DFT results

crystal, symmetry, case, method, remark, result
"α-AlF3(01-12), 5c site", -, "ligand transfer F* + AlCl(CH3)2 → CH3* + AlFCl(CH3), which hands CH3 to a top Al atom (originally bonded to 5 F), lateral cell area of 1.92 nm²", transition-state theory on rev-vdW-DF2//r2SCAN+rVV10, r2SCAN+rVV10 missed its lab check on barriers; a higher saddle may lie on the way; the products lie above the transition state; the saddle may be that of another motion, "log10 of the rate constant of crossing the barrier in s⁻¹ (from the adsorbed state, 150 °C) 2.4; log10 of the rate constant of crossing the barrier in s⁻¹ (from the adsorbed state, 250 °C) 4.1; log10 of the rate constant of crossing the barrier in s⁻¹ (from the adsorbed state, 350 °C) 5.2"
α-quartz O2Si, No. 154, "S–O complex (S_O–O_i), charge +1, C1 symmetry, local vibrational mode: the only one, mainly a stretch of S-O, in a phonon gap", r2SCAN, "its lab check passed, but had no case like this", isotope shift of the harmonic wavenumber (¹⁸O in place of ¹⁶O at the defect's O) -38.6 cm-1; isotope shift of the harmonic wavenumber (³⁴S in place of ³²S at an S 1.58 Å from the defect's O) -5.2 cm-1
melt-quenched amorphous InGaZnO4 (quench rate 3 K/ps), -, "O atom (bonded to 2 Ga and 1 Zn; 3.21 Å from the defect) at an O vacancy holding one H (charge +1; as H on metal; the missing O was bonded to 1 Ga and 2 Zn; nearest metals Ga at 1.5 Å, Zn at 2.0 Å, Zn at 2.6 Å, Ga at 2.9 Å and Ga at 2.9 Å)", LAK on r2SCAN geometries, "such values missed their lab check; a learned potential made the glass; includes a lasting rearrangement of the glass; the sign means little, as η is near 1", quadrupole coupling C_Q of ¹⁷O -4.52 MHz
the reaction SiI2OCH3* → SiIOCH3* + I* on Si-terminated TaSi2(10-12), -, -, r2SCAN+rVV10//rev-vdW-DF2, not checked against measurements; a pose with a barely broken bond is lower; the surface itself rearranges, reaction energy (each species adsorbed separately) -0.43 eV
NiSi, No. 62, "Ru substituting for Ni, chemical-potential range limited by precipitation of the pure elements or by vacancies forming spontaneously, without other compounds as competing phases", r2SCAN, not checked against measurements, "solution energy (Ni-rich, Ru from bulk Ru) -0.18 eV; solution energy (Si-rich, Ru from bulk Ru) -1.13 eV"
HfSi, Pnma, "(100) surface, outer planes as cut: Hf/Hf/Si/Si at depths of 0.0/1.0/1.9/2.5 Å, axes: 6.9 × 3.8 × 5.2 Å", RPBE//rev-vdW-DF2, not checked against measurements, surface energy (at mid-range chemical potentials) 2.84 J/m²
"Ga-doped SiGe (F-43m, 3.7×10²⁰ cm⁻³, 1.56% of Ge sites substituted)", -, "atomically ordered alloy, regular array of charge-neutral dopants, local symmetry -43m, undoped lattice constants from r2SCAN", r2SCAN, not checked against measurements, mean nearest-neighbor distance of Ga 2.381 Å; displacement of Ga from the lattice site 0.00 Å; mean nearest-neighbor distance of the replaced atom in the undoped host 2.402 Å
monoclinic ZrO2, P21/c, "Cl on O's site next to interstitial H, charge +2, at a 3-fold site of O, C1 symmetry, local vibrational mode: the highest of 2, mainly a stretch of O-H", r2SCAN, -, share of the mode's kinetic energy (on the defect's H) 0.94; share of the mode's kinetic energy (on an O 0.97 Å from the defect's H) 0.06
Os, No. 194, "isolated [0001] wire in vacuum, 1 nm in diameter,, longitudinal transport at 300 K, 24 atoms per period", r2SCAN, "not checked against measurements; magnetic here, unlike the bulk, perhaps spuriously; functionals differ widely on its moments", ballistic conductance (Fermi level shifted by -0.2 eV) 11.9 G₀; ballistic conductance (Fermi level shifted by -0.1 eV) 8.45 G₀; ballistic conductance (Fermi level shifted by +0.1 eV) 9.86 G₀; ballistic conductance (Fermi level shifted by +0.2 eV) 11.0 G₀
a-ZrO2 on a-Al2O3, -, model's 6 O atoms bonded to four Al in the amorphous Al2O3 in a stack, PBEsol on HSE06 geometries, atoms' shifts narrowly missed their lab check; one small model of the interface; includes this model's interface dipole, mean initial-state O 1s binding-energy shift (relative to the mean line inside the amorphous ZrO2) 0.14 eV; lowest initial-state O 1s binding-energy shift (relative to the mean line inside the amorphous ZrO2) -0.21 eV; highest initial-state O 1s binding-energy shift (relative to the mean line inside the amorphous ZrO2) 0.51 eV
"Si(100)-(2×1), with one H on each dimer atom", -, "etch step (*Si)2(*SiH)SiH + HCl(g) → (*Si)2SiHCl + *SiH2 (HCl breaking the Si-Si dimer bond), 1.18 nm² cell", HSE06-D3(BJ)//r2SCAN+rVV10, r2SCAN+rVV10 missed its lab check on barriers, activation barrier (from the adsorbed state) 1.42 eV; transition-state energy (relative to the separated reactants) 1.26 eV; reverse barrier 2.19 eV; overall barrier (largest rise from any state to a later one) 1.42 eV
gaseous CH2, -, name: methylene, ωB97X-D3(BJ), -, harmonic wavenumber (mode 1 of 3 in ascending order) 1073 cm-1; harmonic wavenumber (mode 2 of 3 in ascending order) 3145 cm-1; harmonic wavenumber (mode 3 of 3 in ascending order) 3378 cm-1